PBEsol predicts that the band of the Mo-O stretch of O bonded to Mo (one mode per cell) at the reacting site before the step O-H* + O-MoOCl3* → (O)2MoOCl2* + HCl (earlier: MoOCl4 binds at O-H and loses Cl as HCl) on amorphous SiO$_2$ surface with 4.1 OH groups per nm² (1.5 nm² cell) (remark: such values missed their lab check in r2SCAN+rVV10; one small patch, and a learned potential made the glass) has a vibrational frequency in the harmonic approximation of 1029 cm-1.